{"compound": "FeAs3", "space_group": "Im-3", "system": "double counting: fixed, bands: r2scan, kelvin: 600", "method": "r²SCAN+DMFT at 600 K with a fixed double counting, paramagnetic", "paramagnet's gap by DMFT [eV]": 0.0, "paramagnet's largest lasting local moment along one axis by DMFT [μB]": 0.81, "largest instantaneous local moment along one axis by DMFT [μB]": 1.72}
{"compound": "antiperovskite MgCo3C", "space_group": "#221", "method": "r2SCAN", "states at Fermi level [per eV per atom]": 0.382}
{"compound": "BaHfAl", "space_group": "#47", "method": "r2SCAN", "net moment [μB per atom]": 0.0}
{"compound": "Li2BeCl4", "space_group": "Fd-3m", "method": "r²SCAN0", "volume [Å³ per atom]": 17}
{"compound": "Cu9Co8Se16", "space_group": "#121", "method": "r2SCAN", "lowest optical vibration at Γ [cm⁻¹]": 41, "highest vibration at Γ, without the longitudinal shift [cm⁻¹]": 276}
{"compound": "Mn2NbSb", "space_group": "#139", "method": "r2SCAN", "bulk modulus [GPa]": 86}
{"compound": "Au3IrOF4", "space_group": "#2", "method": "r²SCAN+rVV10", "energy of formation [eV per atom]": -0.9}
{"compound": "Fe2GaCrO6", "space_group": "Pna21", "method": "r²SCAN+U", "volume [Å³ per atom]": 10}
{"compound": "Tm2GeTe4", "space_group": "#3", "method": "r²SCAN+rVV10", "energy of formation [eV per atom]": -1.1}
{"compound": "Ni4VO4(BO3)", "space_group": "#10", "method": "HSE06", "calculated least direct gap [eV]": 1.63, "density [g/cm³]": 5.55, "energy above competing phases [meV/atom]": 50}
{"compound": "Ti3Mn2C(0001) surface", "space_group": "#155", "method": "r2SCAN", "surface energy [J/m²]": 1.9}
{"compound": "Mg3W7N12", "space_group": "R-3", "method": "r2SCAN", "density [g/cm³]": 11.33, "energy above competing phases [meV/atom]": 2, "cohesive energy [eV/atom]": 6.22, "states at Fermi level [per eV per atom]": 0.02}
{"compound": "Ti3W", "space_group": "#11", "method": "r2SCAN", "energy of formation [eV per atom]": 0.0}
{"compound": "Y2CoN2(001) surface", "space_group": "#139", "method": "PBEsol", "work function [eV]": 2.4}
{"compound": "Ba2TeSe", "space_group": "#166", "method": "r²SCAN+rVV10", "net moment [μB per atom]": 0.0}
{"compound": "Ca3Mn4Bi4Te", "space_group": "R-3m", "method": "r²SCAN+rVV10", "largest atomic moment [μB]": 4.31, "magnetisation [T]": 0.00, "lead of parallel spins over the best other order [meV per magnetic atom]": -216}
{"compound": "YCrCoSi2", "space_group": "#129", "method": "r2SCAN", "bulk modulus [GPa]": 126}
{"compound": "CoMn2O5", "space_group": "#2", "method": "r²SCAN+U", "energy of formation [eV per atom]": -1.7}
{"compound": "Ni3ZrO5", "space_group": "#2", "method": "r²SCAN+U", "density [g/cm³]": 6.17, "energy above competing phases [meV/atom]": 50}
{"compound": "Y2Rh3AuHg2(112) surface", "space_group": "#115", "method": "r²SCAN+rVV10", "surface energy [J/m²]": 1.4}
{"compound": "Bi2TeO6", "space_group": "#64", "method": "G0W0 from r²SCAN", "least direct gap by G0W0 from r2SCAN [eV]": 3.21, "excess of the least direct gap over the band gap by G0W0 from r2SCAN [eV]": 0.00}
{"compound": "CaLa2IrO6", "space_group": "#148", "method": "r2SCAN", "remark": "the magnetic order is undecided", "net moment [μB per atom]": 0.1}
{"compound": "Nd2Fe3CoSi4", "space_group": "C222", "system": "(010) surface", "method": "r2SCAN", "surface energy [J/m²]": 1.6}
{"compound": "Mn2Si4O11", "space_group": "#2", "method": "r²SCAN+U+rVV10", "energy of formation [eV per atom]": -2.7}
{"compound": "Nb6NiCu", "space_group": "#200", "method": "r2SCAN", "volume [Å³ per atom]": 16}
{"compound": "CsPaTe3", "space_group": "#194", "system": "no spin", "method": "HSEsol", "energy of formation [eV per atom]": -1.1}
{"compound": "CuNi2O4", "space_group": "C2/c", "method": "r²SCAN+U", "lead of the best altermagnetic order over the best other [meV per magnetic atom]": -1.7}
{"compound": "Nb8C", "space_group": "P-3m1", "method": "r2SCAN", "energy of formation [eV per atom]": 0.0}
{"compound": "Na3Pd2AuSe4", "space_group": "#8", "method": "r2SCAN", "shear modulus [GPa]": 8, "Young's modulus [GPa]": 21}
{"compound": "Ca2SnS4", "space_group": "#12", "method": "r²SCAN+rVV10", "calculated band gap [eV]": 1.6, "measured": "Ca2SnS4 (orthorhombic): band gap = 2.32 eV"}
{"compound": "Nb4V3Mn11(110) surface", "space_group": "#123", "method": "r2SCAN", "work function [eV]": 4.3}
{"compound": "magnesium heptaboride (MgB7)", "space_group": "#74", "method": "diffusion Monte Carlo on cohesion (with LDA's fixed nodes, against r²SCAN)", "correction by diffusion Monte Carlo to the cohesive energy [eV per atom]": -0.19}